When a surface Pt atom (bonded to 9 Pt, and to C and Co of the adsorbate; 0.3 Å above the adsorbate-free surface's top heavy atom) beside the adsorbed product of the step CoCp(CO)2 → Co(C5H5)(CO)* + CO* on adsorbate-free Pt (111) facet (coverage 0.94 per nm²) is calculated with r2SCAN ΔSCF on r2SCAN+rVV10 geometries (remark: its lab check passed, but had no case like this; not fully relaxed in its magnetic state; the product may have lower forms), the EB(Pt 4f7/2) (EF = 0, calibrated to one experimental line) is 71.62 eV, the Pt 4f7/2 CLS relative to the substrate component is 0.56 eV, the ΔBE_initial(Pt 4f7/2) vs. substrate peak is 0.11 eV and the final-state contribution to the Pt 4f7/2 core-level shift relative to the substrate peak is 0.45 eV.